Calculated properties

1. Ni (space group I4/mmm), at a pressure of 2 GPa: WC magnetic moment 0.58 μB/atom [lab value: Ni (Fm-3m) at ambient pressure: saturation moment per atom = 0.6 μB (bulk value)]
2. NaLiFe2F6 (space group Amm2), antiferromagnetic order between adjacent (100) planes: vdW-DF-cx magnetic moment 0.00 μB/atom